Computed values

At the HSE06 level, substitutional P on the C site paired with substitutional vanadium on the Si site in 4H-SiC (lowest-energy structure taken separately for each charge) (remark: not checked against measurements) shows a lowest principal value of the elastic dipole tensor for q = +2, E_F = E_VBM (positive = expansive) of -0.4 eV, an intermediate principal double-force moment of the defect (elastic dipole, positive = expansive), charge +2, Fermi level at the top of the valence band of 25.0 eV and a P_1 in the +2 charge state for E_F = E_v (elastic dipole principal values ordered P_1 ≥ P_2 ≥ P_3, positive for dilatation of the crystal) of 25.0 eV.

At the DD-r2SCAN level, a nearest-neighbor Mg(Hf)–Sn(Hf) pair in monoclinic HfO2 (lowest-energy structure taken separately for each charge) (remark: not checked against measurements) shows an algebraically smallest eigenvalue of P_ij, the elastic dipole tensor, in the 0 charge state (positive if the crystal expands) of -6.7 eV, an intermediate eigenvalue of the elastic dipole tensor in charge state 0 (positive for lattice expansion) of -1.9 eV and a largest principal value of the elastic dipole tensor in charge state 0 (positive for lattice expansion) of 4.7 eV.

At the DD-r2SCAN level, Ca on Al's site next to Si on Al's site in alpha-Al2O3 [R-3c] (in its lowest form at each charge) (remark: not checked against measurements) shows a lowest principal value of the elastic dipole tensor for q = -2, E_F = E_VBM (positive = expansive) of 16.5 eV, an intermediate principal double-force moment of the defect (elastic dipole, positive = expansive), charge -2, Fermi level at the top of the valence band of 46.5 eV and a P_1 in the -2 charge state for E_F = E_v (elastic dipole principal values ordered P_1 ≥ P_2 ≥ P_3, positive for dilatation of the crystal) of 51.3 eV.